DFT results

crystal, symmetry, case, theory, remark, result, expt.
Pd5Ta, #65, -, HSE06, without LO-TO splitting, highest-frequency Γ mode without LO–TO splitting 217 cm⁻¹, -
BeHgSn2As4, I-4, -, Hartree-Fock, -, computed minimum direct energy gap 5.863 eV, -
F6LiOs, #148, -, PBEsol, -, lowest zone-center optical phonon frequency (negative if imaginary) 66.19 cm⁻¹, -
Ag2Au2SeTe, #35, -, MACE-MPA-0+D3(BJ) (machine-learned potential), -, polycrystalline shear modulus in the Voigt-Reuss-Hill approximation 12.36 GPa; polycrystalline Young's modulus (Hill) 33.23 GPa; Γ-point frequency of the computational cell's topmost phonon branch 218.8 cm⁻¹; Poisson's ratio (Voigt–Reuss–Hill average) 0.344; longitudinal sound speed in the polycrystalline material 2.398 km/s; vt (polycrystal) 1.170 km/s, -
AlN4Sc2Y, #99, -, LDA, -, computed Eg 0.00 eV, -
Al3BP4, #160, -, HSE06, -, mean atomic volume 18.3 Å3/atom, -
ordered Mg0.5Zn0.5O, #164, -0.5% strain applied along the [0001] axis, HSE06, -, computed Eg 3.75 eV, Mg0.5Zn0.5O (alloy): band gap 4.5 eV (film)
AlNbO4, #216, -, PBEsol, -, Poisson's ratio (Voigt–Reuss–Hill average) 0.399; longitudinal sound speed in the polycrystalline material 7.519 km/s; vt (polycrystal) 3.077 km/s; Debye temperature (elastic) 361.4 K, -
HgNZr2, #63, -, PBEsol, -, bulk modulus 155 GPa, -
CaCuAl6, P4/mmm, -, HSE06, -, mean atomic volume 18.9 Å3/atom, -
As2Ga4NP, #121, -, r2SCAN, without LO-TO splitting, highest-frequency Γ mode without LO–TO splitting 522 cm⁻¹, -
AuBrCa2O2, #166, -, revTPSS, doubtful: it includes the strain energy of another functional's geometry, formation energy from the elements -2.05 eV atom⁻¹, -
AlCu, #141, -, PBEsol, -, formation energy from the elements -0.13 eV atom⁻¹, "AlCu (η2, C2/m): formation enthalpy -39.9 kJ/mol"
BiIO2Pb, #107, -, MACE-MPA-0 (machine-learned potential), -, formation energy from the elements -1.26 eV atom⁻¹, -
Ge, #136, -, GFN1-xTB (tight binding), -, relative energy (diamond lattice taken as zero) 48.02 meV/atom, -
ordered Al0.5In0.5O, #107, -1% strain applied along the [110] axis, PBEsol, without LO-TO splitting, highest-frequency Γ mode without LO–TO splitting 639 cm⁻¹, -